{"compound": "AlIn2As2Sb", "space_group": "I-4m2", "method": "PET-MAD-S 1.6 (machine-learned potential)", "remark": "without LO-TO splitting", "highest Γ-point phonon frequency [cm^-1]": 338}